Calculated properties

At the LDA level, ordered PtGe0.5Sn0.5 [Fdd2, #43] (remark: doubtful: it includes the strain energy of another functional's geometry) shows a total energy with respect to the Pmmn-ordered phase of 9.908 meV atom⁻¹.